Calculated properties

optB86b-vdW predicts that wurtsalt ZnZrN2 in P3m1 (+1.5% biaxial strain in the (0001) plane) has a theoretical E_g (direct) of 2.567 eV. DFT (LDA) predicts that Be4Se3O in P-43m (remark: without LO-TO splitting) has an ω_max(Γ) of 655 cm-1. evGW@r²SCAN predicts that PbZnLi2O4 in I-42m (keeping the Li2CdPbO4 lattice) has a theoretical E_g (direct) of 2.179 eV. HSE12s gives SrIrZn2 in R3m a Debye characteristic temperature from elastic data of 208.5 K. rev-vdW-DF2 predicts that CdZnS2 in I-42d has a volume per atom of 22.5 Å³ per atom. PET-OMat-S (machine-learned potential) predicts that Cd2SiS4 in I-42m (+3% [100] uniaxial strain) has a volume per atom of 25.8 Å³ per atom. PBEsol+SOC predicts that ordered Cs0.5Rb0.5VN2 in F-43m has a Voigt–Reuss–Hill shear modulus of 40.76 GPa, a modulus of elasticity (Hill average) of 109.1 GPa, a highest phonon frequency at q = 0 for the cell used in the calculation of 1055 cm-1, an isotropic Poisson ratio (VRH) of 0.338, a polycrystalline longitudinal elastic wave velocity v_l of 6.116 km s⁻¹ and a polycrystalline shear wave velocity of 3.027 km s⁻¹. DFT (LDA) gives SnY2CaO6 in R3 an E_form of -3.28 eV atom⁻¹.